Calculated properties

crystal & space group & system & method & remark & result \\
\hline
interstitial oxygen just below the Co/Si-terminated (100) surface of CoSi & - & oxygen overlayer of 10.3 atoms/nm² (8 per cell), most loosely bound atom at its most stable interstitial site 2.15–4.3 Å deep, others left adsorbed & rev-vdW-DF2 & - & lowest of the three vibrational frequencies of O (host atoms fixed) 497 cm⁻¹; second lowest of the three O normal-mode frequencies in a rigid host 602 cm⁻¹; highest of the three vibrational frequencies of O (host atoms fixed) 619 cm⁻¹ \\
Cu (copper) & Fm$\bar{3}$m & (100) cleavage with Ni replacing Cu atoms at the fracture plane, Ni coverage 3.92 atoms nm⁻² or 1 per 4 primitive 1×1 cells, no net cell charge, cleavage through a 1.79 Å interlayer gap, Ni on the relaxed free surface after separation & r2SCAN meta-GGA & - & Ni Bader charge -0.09 e; minimum Ni-Cu distance 2.44 Å; signed perpendicular distance Δz of Ni above the outermost atom of the host -0.07 Å \\
non-crystalline Ga-Zn oxide of metal composition Ga:Zn = 5:1 & - & O atom (neighbours Ga at 1.82 Å (which has 4 O), Ga at 1.84 Å (4 O), Ga at 1.98 Å (5 O)), undefected host, quenched structure no. 1, broadening width 1 eV, energies corrected to reproduce the experimental peak in ZnO & LAK with a full core hole on r2SCAN geometries & not checked against measurements; a learned potential made the glass & O K-edge absorption cross section at the 1st of 4 peaks 0.97 Mb; σ$_{abs}$ at O K-edge peak 2 of 4 0.91 Mb; absolute height of the 3rd of 4 oxygen K-edge absorption peaks 0.93 Mb; absolute height of the 4th of 4 oxygen K-edge XAS peaks 0.75 Mb \\
interstitial H in amorphous In-Sn oxide (In:Sn = 9:1) & - & charge -1, with H bonded to In at 1.83 Å, In at 2.06 Å, and 2.63 Å from the nearest O & r2SCAN meta-GGA & a learned potential made the glass; this method's wavenumbers just missed their lab check & highest harmonic vibrational frequency of H 1363 cm⁻¹; H Bader charge -0.41 e \\
oxygen-vacancy–nitrogen complex near the amorphous HfO$_2$/amorphous SiO$_2$ interface (model no. 2) & - & d$_{int}$ = 1.0 Å (in a-HfO$_2$, from interface #1) & r2SCAN meta-GGA & one site in one model; a lower structure may be missing; not checked against measurements & passivation reaction energy referenced to N$_2$ molecules, with the Fermi level at mid-gap of amorphous HfO$_2$ (negative = exothermic) -0.66 eV; ΔE$_{pass}$ for NH$_3$ → passivated defect + 3/2 H$_2$, E$_F$ at midgap of a-HfO$_2$ (negative = exothermic) 0.33 eV \\
Ti(CH3)Cl3 adsorbed on Si-terminated C54-TiSi2(111) precovered with 5.9 I per nm² & - & 1.36 nm² cell & rev-vdW-DF2 & an adsorbed state may be short-lived; the layer has a lower arrangement that the search missed & r(Ti–C) within the adsorbate 2.04 Å; r(C–H) within the adsorbate 1.10 Å; longest titanium-chlorine bond length in the adsorbate 2.20 Å \\
bare Rh(111) & - & gain peak (mostly the C-O stretch of CO bonded to Ni and Rh) in the infrared difference spectrum (after less before, reacting groups only, field normal to the surface, 20 cm-1 line width) of the step Ni(CO)4 → Ni(CO)3* + CO*, 1.0 nm² cell & r2SCAN+rVV10 & such values missed their lab check in r2SCAN+rVV10; the product may have lower forms & harm. freq. 1907 cm⁻¹ \\
RuAl (ruthenium monoaluminide) & Pm$\bar{3}$m & titanium atoms randomly occupying aluminum lattice sites, 6% of Al sites, equivalent to 2.8 per 100 total lattice sites & DFT (PBEsol) & - & Fermi-level DOS per atom 0.78 states/(eV atom) \\
Ta$_2$O$_5$ (amorphous, 4.7 surface OH per nm²) & - & surface O atom (bonded to H and Ta, and to Al of the adsorbate; 2.2 Å below the adsorbate-free surface's top heavy atom) beside the adsorbed product of the step O-AlEt2* + H2O → O-AlEt(OH)* + C2H6 (earlier: AlEt3 monomer binds at O-H and loses Et as C2H6), surface coverage 0.79 nm⁻² & HSE06 ΔSCF on r2SCAN+rVV10 geometries & its lab check passed, but had no case like this; one small patch, and a learned potential made the glass; the surface is metastable, as it has a lower form; the product may have lower forms & BE(O 1s) relative to E$_{vac}$ of the surface prior to adsorption (single-line experimental calibration) 536.65 eV; E$_B$(O 1s) − E$_B$(substrate O 1s) 1.33 eV \\
monoclinic HfO2 & P21/c & Nb on Hf's site, charge 0, spin 1/2, about C1 symmetry, nucleus: Hf with 7 O at 2.05 to 2.25 Å, 3.45 Å from the atom with the most spin & HSE06 hybrid DFT & - & spin density integrated over the atom's Voronoi cell 0.004 electrons; N$_d$↑ − N$_d$↓ in the atom's PAW sphere 0.003 electrons \\
α-cristobalite SiO2(101) with 4.9 single silanols per nm² & - & reaction Ge-O-H* + SiCl4 → Ge-O-SiCl3* + HCl (next cycle's ligand exchange; following O-H* + GeCl4 → O-GeCl3* + HCl and then O-GeCl3* + H2O → O-GeCl2(OH)* + HCl and then O-GeCl2(OH)* + H2O → O-GeCl(OH)2* + HCl and then O-GeCl(OH)2* + H2O → O-Ge(OH)3* + HCl; the grafted Ge is bonded to one O of the surface), 1.63 nm² cell & r2SCAN+rVV10 & not checked against measurements & binding energy of the reactant to the surface (negative if bound) -0.47 eV; ΔE$_{rxn}$ (separated reactants → separated products) -0.42 eV; E$_{rxn}$ at the preferred site among those considered (non-interacting reactants to non-interacting products) -0.57 eV; ΔE (separated reactants → adsorbed products, before desorption) -0.74 eV; desorption energy of the gaseous byproduct 0.31 eV \\
corundum (aluminum(III) oxide) & - & Ge–Mg defect pair (Ge$_{\mathrm{Al}}$–Mg$_{\mathrm{Al}}$), charge -1, spin 1/2, about C3 symmetry, nucleus: Al with 6 O at 1.84 to 1.99 Å, 3.5 Å from the atom with the most spin, mean of 3 alike & HSE06 hybrid DFT & this charge is never the stable one; the isotropic part lacks core polarization & smallest-magnitude principal value of the ²⁷Al hyperfine tensor 5.65 MHz; principal ²⁷Al hyperfine coupling of second-largest magnitude 6.08 MHz; principal ²⁷Al hyperfine coupling of largest magnitude 7.62 MHz \\
NbB2 & P6/mmm & Be migration by the vacancy mechanism, on Nb's site, paired with a vacancy of Nb & optB86b-vdW on r2SCAN geometries & not checked against measurements & solute–vacancy binding enthalpy at 0 K (positive when the pair is bound) 0.45 eV \\
(10$\bar{1}$4) CoCl$_2$ surface & - & ligand transfer Cl* + Al(CH3)3 → CH3* + AlCl(CH3)2, which hands CH3 to a top Co atom (originally bonded to 5 Cl), 1.49 nm² slab cell & transition-state theory on HSE06-D3(BJ)//r2SCAN+rVV10 & r2SCAN+rVV10 missed its lab check on barriers; a higher saddle may lie on the way; a lower path may exist; the products lie above the transition state & common logarithm of the elementary-step rate constant in s⁻¹ at 150 °C, referenced to the adsorbed state 2.3; common logarithm of the elementary-step rate constant in s⁻¹ at 250 °C, referenced to the adsorbed state 4.5; common logarithm of the elementary-step rate constant in s⁻¹ at 350 °C, referenced to the adsorbed state 5.9 \\
polar orthorhombic (Pca21) Hf0.5Zr0.5O2 with Al on 6.25% of the cation sites and H on 3.12% of the anion sites & - & stress-free, one quasi-random Hf15Zr15Al2O62H2 cell, uniform polarization reversal with the polar and spacer layers swapping roles & DFT-LDA & not checked against measurements; the saddle didn't fully converge & ferroelectric switching energy barrier 50.5 meV per formula unit \\
CuAu-type GaInAs$_2$ & - & Be–vacancy defect pair (Be$_{\mathrm{Ga}}$–Va$_{\mathrm{As}}$), In and Ga in alternate (001) planes (the real alloy is mostly random), charge +2, atom: As with 1 Be at 2.21 Å, 1 Ga at 2.48 Å and 2 In at 2.62 Å, 2.2 Å from the defect & r2SCAN ΔSCF & such values missed their lab check; one k-point can split like atoms by about 0.3 eV & As 3d binding energy shift with respect to the pristine bulk 0.20 eV; initial-state As 3d binding-energy shift with respect to the pristine crystal 0.11 eV; screening contribution to the As 3d binding-energy shift with respect to the pristine crystal 0.09 eV \\